Crystal & Case & Method & Remark & Initial-state oxygen 1s core-electron binding energy minus its mean value in the film without defects [eV] & Initial-state chemical shift of the O 1s XPS binding energy from the same atom's defect-free value [eV] \\
\hline
a-InGaZnO4 (cooling rate 3 K/ps) & O atom (bonded to 1 Ga and 2 Zn; 3.74 Å from the defect) at interstitial H (charge +1; as a hydroxyl; nearest metals Ga at 2.5 Å, Zn at 2.7 Å, Zn at 2.7 Å, In at 2.8 Å and Zn at 2.8 Å) & r2SCAN & not checked against measurements; a learned potential made the glass; without the cell's charged background, about 0.2 eV higher per unit of positive charge; with the core hole its sign may differ & 0.30 & 0.16 \\
indium zinc oxide (amorphous, 1 In per 1 Zn) & O atom (bonded to 3 In and 1 Zn; 3.63 Å from the defect) at an O vacancy (charge 0; the missing O was bonded to 1 In and 3 Zn; nearest metals In at 1.7 Å, Zn at 1.7 Å, Zn at 1.7 Å, Zn at 2.6 Å and Zn at 3.3 Å) & r2SCAN & not checked against measurements; a learned potential made the glass; with the core hole its sign may differ & 0.29 & -0.12 \\
amorphous In-Ga-Zn-O (In:Ga:Zn = 10:1:1) & O atom (bonded to 3 In and 1 Ga; 3.79 Å from the defect) at interstitial H (charge +1; as a hydroxyl; nearest metals Zn at 2.2 Å, In at 2.6 Å, In at 2.7 Å, In at 2.8 Å and In at 2.9 Å) & r2SCAN & not checked against measurements; a learned potential made the glass; without the cell's charged background, about 0.2 eV higher per unit of positive charge; with the core hole its sign may differ & 0.14 & 0.08 \\
indium gallium oxide (amorphous, 2 In per 1 Ga) & O atom (bonded to 2 In and 1 Ga; 3.06 Å from the defect) at an O vacancy holding one H (charge -1; as H on metal; the missing O was bonded to 2 In and 1 Ga; nearest metals In at 1.8 Å, In at 2.2 Å, Ga at 2.9 Å, Ga at 3.2 Å and Ga at 3.2 Å) & r2SCAN & not checked against measurements; a learned potential made the glass; it may ionize in a larger cell; metals trap two of the electrons, and in HSE06 such forms are almost never as stable as charge +1; without the cell's charged background, about 0.2 eV higher per unit of positive charge; with the core hole its sign may differ & -0.33 & 0.02 \\